r²SCAN + T-matrix and Boltzmann transport run on β-Ga2O3 (#12), C replacing O (C_O), three-coordinated O site next to two tetrahedral Ga, q = -1, 1 unpaired electron, carrier scattering omitted, defect concentration 1×10²⁰ cm⁻³ (remark: this method missed its lab check on dopants that give free carriers; the defect's scattering is probably a little low; leaves out scattering by the defect's spin or reorientation) finished: mean phonon-defect scattering rate (1.5 THz) = 0.33 ns⁻¹, mean phonon-defect scattering rate (2 THz) = 1.4 ns⁻¹, mean phonon-defect scattering rate (3 THz) = 12 ns⁻¹, mean phonon-defect scattering rate (4 THz) = 38 ns⁻¹, mean phonon-defect scattering rate (6 THz) = 37 ns⁻¹
PBEsol (partly with r²SCAN force constants) + T-matrix and Boltzmann transport run on wurtzite BeO (#186), La replacing Be (La_Be), q = +1, n_def = 1 × 10²⁰ cm⁻³, no scattering by free carriers (remark: the same calculation in r2SCAN missed its lab check on dopants that give free carriers; the defect's scattering is probably a little low) finished: mean phonon-defect scattering rate (3 THz) = 300 ns⁻¹, mean phonon-defect scattering rate (4 THz) = 160 ns⁻¹, mean phonon-defect scattering rate (6 THz) = 66 ns⁻¹, mean phonon-defect scattering rate (8 THz) = 90 ns⁻¹, mean phonon-defect scattering rate (12 THz) = 160 ns⁻¹, mean phonon-defect scattering rate (16 THz) = 190 ns⁻¹
r²SCAN + T-matrix and Boltzmann transport run on 4H-SiC, interstitial As atom (As_i), 4H polytype, +5 charge state, defect concentration 1×10²⁰ cm⁻³, free-carrier scattering neglected (remark: this method missed its lab check on dopants that give free carriers; the defect's scattering is probably a little low) finished: mean phonon-defect scattering rate (2 THz) = 0.62 ns⁻¹, mean phonon-defect scattering rate (3 THz) = 3.4 ns⁻¹, mean phonon-defect scattering rate (4 THz) = 13 ns⁻¹, mean phonon-defect scattering rate (6 THz) = 160 ns⁻¹, mean phonon-defect scattering rate (8 THz) = 250 ns⁻¹, mean phonon-defect scattering rate (12 THz) = 260 ns⁻¹
HSE06 (partly with r²SCAN force constants) + T-matrix and Boltzmann transport run on ZnInGaO4 (R3m), Al on Zn's site, ordered model, charge +1, no free-carrier scattering, 1e20 defects/cm³ (remark: the same calculation in r2SCAN missed its lab check on dopants that give free carriers; the defect's scattering is probably a little low; the real, disordered material conducts heat much less well) finished: mean phonon-defect scattering rate (0.5 THz) = 0.0092 ns⁻¹, mean phonon-defect scattering rate (1 THz) = 0.17 ns⁻¹, mean phonon-defect scattering rate (1.5 THz) = 1.3 ns⁻¹, mean phonon-defect scattering rate (2 THz) = 3.6 ns⁻¹
r²SCAN + T-matrix and Boltzmann transport run on cubic AlP, Ru replacing Al (Ru_Al), q = +1, n_def = 1 × 10²⁰ cm⁻³, no scattering by free carriers (remark: this method missed its lab check on dopants that give free carriers; the defect's scattering is probably a little low) finished: mean phonon-defect scattering rate (1 THz) = 0.27 ns⁻¹, mean phonon-defect scattering rate (1.5 THz) = 1.7 ns⁻¹, mean phonon-defect scattering rate (2 THz) = 8.0 ns⁻¹, mean phonon-defect scattering rate (3 THz) = 140 ns⁻¹, mean phonon-defect scattering rate (4 THz) = 87 ns⁻¹, mean phonon-defect scattering rate (6 THz) = 64 ns⁻¹